First-principles data

formula, space group, case, theory, remark, result
3C-SiC, F-43m, "Fe on Si's site, 3C polytype, charge -1, spin 5/2, about Td symmetry, nucleus: C with 4 Si at 1.87 to 1.89 Å, 4.77 Å from the atom with the most spin, mean of 12 alike", PBEsol on HSE06 geometries, -, "¹³C Fermi contact term a 3.22 MHz; dipolar part of the ¹³C hyperfine interaction, (A∥ − A_iso)/2 0.49 MHz; spin density integrated over the atom's Voronoi cell 0.019 electrons"
amorphous indium zinc oxide with an atomic In:Zn ratio of 2:1, -, "In atom (with a share of the trapped electrons; neighbours O at 2.10, 2.12 and 2.21 Å; nearest metal In at 2.85 Å; 2.49 Å from the defect) at interstitial H (charge -1; as a hydroxyl; nearest metals Zn at 2.4 Å, In at 2.5 Å, Zn at 2.6 Å, In at 2.8 Å and In at 3.1 Å)", r2SCAN meta-GGA, "not checked against measurements; a learned potential made the glass; metals trap two of the electrons, and in HSE06 such forms are almost never as stable as charge +1; includes a lasting rearrangement of the glass; without the cell's charged background, about 0.2 eV higher per unit of positive charge; with the core hole its sign may differ", initial-state In 1s core-level binding energy shift relative to the In average in the defect-free film 0.56 eV; initial-state indium 1s core-electron binding energy minus that of the same atom without the defect 0.50 eV